Computed values

compound  space group  case  method  remark  result
Ga9In2Ag  P4/mmm  neutral In-site vacancy, 24-atom supercell  HISS  -  electronic DOS in a window of about ±0.4 eV centered on the Fermi energy 0.341 states/eV per atom
Ga6PdBa  P4/mmm  -  r²SCAN+SOC  -  electronic DOS in a window of about ±0.4 eV centered on the Fermi energy 0.295 states/eV per atom
SnAuMg4  R-3m  neutral Au self-interstitial, 24-atom supercell  AM05  -  electronic DOS in a window of about ±0.4 eV centered on the Fermi energy 0.351 states/eV per atom
AgPd2Se4  I4_1/amd  -  DFT (LDA)  -  electronic DOS in a window of about ±0.4 eV centered on the Fermi energy 0.474 states/eV per atom
FeTi2LaO6  R3  neutral Fe-site vacancy, 40-atom supercell  DFT-PBEsol  -  electronic DOS in a window of about ±0.4 eV centered on the Fermi energy 0.457 states/eV per atom; spin polarization ratio near the Fermi energy -65.58 %; total magnetic moment per cell 10.13 Bohr magnetons; largest atomic spin magnetic moment 3.482 Bohr magnetons
Zn3AgAu4Sr2  C222  substitutional Co on the Zn site (5-fold site), 1 out of 9  DFT-PBEsol  -  electronic DOS in a window of about ±0.4 eV centered on the Fermi energy 0.482 states/eV per atom; spin polarization ratio near the Fermi energy -16.40 %; total magnetic moment per cell 1.264 Bohr magnetons; largest atomic spin magnetic moment 1.378 Bohr magnetons
Ru2YbGe2  I4/mmm  neutral Ge-on-Ru antisite, 25-atom supercell  DFT-PBEsol  -  electronic DOS in a window of about ±0.4 eV centered on the Fermi energy 2.691 states/eV per atom
HfRuNiZn  Pmmm  Ti substituting for Hf, 12.5% Ti  DFT (r2SCAN)  -  electronic DOS in a window of about ±0.4 eV centered on the Fermi energy 0.258 states/eV per atom
VMo3Se7Te  P3m1  substitutional S on the Se site (site 4 of 7), 1 out of 21  HSE06+D3(BJ)  -  electronic DOS in a window of about ±0.4 eV centered on the Fermi energy 0.085 states/eV per atom; spin polarization ratio near the Fermi energy 8.65 %; total magnetic moment per cell 3.092 Bohr magnetons; largest atomic spin magnetic moment 1.153 Bohr magnetons
WNbS4  Cm  -  GFN1-xTB (tight binding)  doubtful: it relaxed to a cell whose proportions differ from the given one's by over 8%  electronic DOS in a window of about ±0.4 eV centered on the Fermi energy 0.501 states/eV per atom
SnGa5Sr3Ba2  P-6m2  neutral Ba self-interstitial, 33-atom supercell  hybrid DFT (HSE06)  -  electronic DOS in a window of about ±0.4 eV centered on the Fermi energy 0.234 states/eV per atom
HfPt4Se10  P-3m1  -  DFT (LDA)  -  electronic DOS in a window of about ±0.4 eV centered on the Fermi energy 0.239 states/eV per atom
Al3RhMg2  P6_3/mmc  neutral Mg-on-Rh antisite, 36-atom supercell  DFT (LDA)  -  electronic DOS in a window of about ±0.4 eV centered on the Fermi energy 0.358 states/eV per atom
Al3MnLa  R-3m  substitutional Mg on the Mn site, 1 out of 7  r²SCAN+rVV10  doubtful: the average over energy may be far from the value at the Fermi level itself, and can even change the other way  electronic DOS in a window of about ±0.4 eV centered on the Fermi energy 0.305 states/eV per atom
GaRh6Sc5  Immm  -  vdW-DF3-opt1  -  electronic DOS in a window of about ±0.4 eV centered on the Fermi energy 0.361 states/eV per atom
ZnPt14V  P4/mmm  substitutional Pd on the Pt site (site 1 of 5), 1 out of 28  hybrid DFT (HSE06)  -  electronic DOS in a window of about ±0.4 eV centered on the Fermi energy 0.762 states/eV per atom
fluorite-type PtSn2  Fm-3m  Cu substituting for Pt, 1 in 8  DFT-PBEsol  -  electronic DOS in a window of about ±0.4 eV centered on the Fermi energy 0.370 states/eV per atom
Cu5Pt7  Pmm2  -  MS-PBEl  -  electronic DOS in a window of about ±0.4 eV centered on the Fermi energy 0.749 states/eV per atom
InPd2Yb2  P4/mbm  neutral Yb-on-In antisite, 40-atom supercell  MVS  -  electronic DOS in a window of about ±0.4 eV centered on the Fermi energy 0.405 states/eV per atom
Pt4Cu3Al3  P3m1  neutral Pt vacancy (next to 5 Al, 3 Cu and 3 Pt), 30-atom cell  rev-vdW-DF2  -  electronic DOS in a window of about ±0.4 eV centered on the Fermi energy 0.373 states/eV per atom
Sn3AgZr5  P6_3/mcm  substitutional Ga on the Sn site, 16.7% Ga doping  hybrid DFT (HSE06)  -  electronic DOS in a window of about ±0.4 eV centered on the Fermi energy 0.505 states/eV per atom
Ir2Ca3B  C2/c  neutral Ca-on-Ir antisite, 24-atom supercell  DFT (LDA)  -  electronic DOS in a window of about ±0.4 eV centered on the Fermi energy 0.503 states/eV per atom
Cu3SbSe4  I-42m  substitutional Ti on the Sb site, 1 out of 4  r²SCAN+SOC  -  electronic DOS in a window of about ±0.4 eV centered on the Fermi energy 0.409 states/eV per atom
Pt2B  P6_3/mmc  substitutional Li on the Pt site, 1 out of 16  hybrid DFT (HSE06)  -  electronic DOS in a window of about ±0.4 eV centered on the Fermi energy 0.344 states/eV per atom